Computed values

Os<sub>2</sub>Mn<sub>2</sub>YLaP<sub>4</sub> [C222] by vdW-DF3-opt2 => near-Fermi-level density of states (DOS, window half-width ≈ 0.2 eV) 0.585 states/eV per atom
AlLa<sub>2</sub>SrN [P4/mmm] by HSE06 hybrid DFT => near-Fermi-level density of states (DOS, window half-width ≈ 0.2 eV) 0.398 states/eV per atom, Hill-averaged shear modulus G<sub>H</sub> 42.67 GPa, VRH Young's modulus 103.8 GPa, second-order elastic constant C<sub>11</sub> 119.6 GPa, second-order elastic constant C<sub>12</sub> 46.32 GPa, second-order elastic constant C<sub>13</sub> 28.44 GPa
Pt<sub>2</sub>ZrS<sub>2</sub>Se<sub>4</sub> [P3m1], +1.5% shear strain between [11-20] and [1-100] by rVV10 => near-Fermi-level density of states (DOS, window half-width ≈ 0.2 eV) 0.142 states/eV per atom, elastic strain energy 0.778 meV/atom, τ 0.748 GPa
Nb4InGa [C2/m] by r2SCAN meta-GGA => near-Fermi-level density of states (DOS, window half-width ≈ 0.2 eV) 0.879 states/eV per atom, Hill-averaged shear modulus G<sub>H</sub> 55.27 GPa, VRH Young's modulus 148.3 GPa, ν<sub>VRH</sub> 0.341, polycrystalline longitudinal sound velocity 5.209 km/s, polycrystalline transverse sound velocity 2.556 km/s